{"compound": "Ni(100)/CaTiO3(010) stack", "method": "r2SCAN+rVV10 with HSE06 band edges", "remark": "this method failed a lab check: a barrier's change between two metals on one substrate", "electron Schottky barrier [eV]": 0.533, "hole Schottky barrier [eV]": 3.39}
{"compound": "SrTl(110)/BaMg2As2(0001) stack", "method": "r2SCAN+rVV10 with HSE06 band edges", "remark": "this method failed a lab check: a barrier's change between two metals on one substrate", "electron Schottky barrier [eV]": 0.457, "hole Schottky barrier [eV]": 1.12}
{"compound": "Ag(111)/Ba2TiO4(10-1) stack", "method": "r2SCAN+rVV10 with HSE06 band edges", "remark": "this method failed a lab check: a barrier's change between two metals on one substrate", "electron Schottky barrier [eV]": 2.46, "hole Schottky barrier [eV]": 3.30}
{"compound": "Hf2S(10-10)/BaMgF4(010) stack", "method": "r2SCAN+rVV10 with HSE06 band edges", "remark": "this method failed a lab check: a barrier's change between two metals on one substrate", "electron Schottky barrier [eV]": 2.50, "hole Schottky barrier [eV]": 6.96}
{"compound": "Fm-3m NbN(100) on I-42m Zr3GeO8(001)", "method": "r2SCAN+rVV10 with HSE06 band edges", "remark": "this method failed a lab check: a barrier's change between two metals on one substrate", "electron Schottky barrier [eV]": 1.61, "hole Schottky barrier [eV]": 4.11}
{"compound": "Ti2GaN(0001)/TlAlF4(001) stack", "method": "r2SCAN+rVV10 with HSE06 band edges", "remark": "this method failed a lab check: a barrier's change between two metals on one substrate", "electron Schottky barrier [eV]": 2.04, "hole Schottky barrier [eV]": 3.22}
{"compound": "Pt(110)–1L-SnSe interface", "method": "r2SCAN+rVV10 with HSE06 band edges", "remark": "the sheet didn't stay whole; this method failed a lab check: a barrier's change between two contacts, against spectra", "electron Schottky barrier [eV]": 0.684, "hole Schottky barrier [eV]": 0.861}
{"compound": "Sr-terminated SrHfO3(101)–Au(111) interface", "method": "r2SCAN+rVV10 with HSE06 band edges", "electron Schottky barrier [eV]": 3.53}
{"compound": "WP2(021)/ZnSiAs2(100) stack", "method": "r2SCAN+rVV10 with HSE06 band edges", "remark": "this method failed a lab check: a barrier's change between two metals on one substrate", "electron Schottky barrier [eV]": 0.921, "hole Schottky barrier [eV]": 0.773}
{"compound": "Pd16S7(110)/As2Se3(010) stack", "method": "r2SCAN+rVV10 with HSE06 band edges", "remark": "this method failed a lab check: a barrier's change between two metals on one substrate", "electron Schottky barrier [eV]": 0.980, "hole Schottky barrier [eV]": 0.984}
{"compound": "Al(110)/LaOS(110) stack, coincidence cell 2", "method": "r2SCAN+rVV10 with HSE06 band edges", "remark": "this method failed a lab check: a barrier's change between two metals on one substrate", "electron Schottky barrier [eV]": 2.38, "hole Schottky barrier [eV]": 0.136}
{"compound": "film of amorphous Al0.7Ta0.3O1.8 on GaN", "method": "r2SCAN with hybrid band edges", "remark": "a learned potential made the glass; this method failed a lab check: barrier for electrons", "conduction band offset (barrier for electrons) [eV]": 2.19}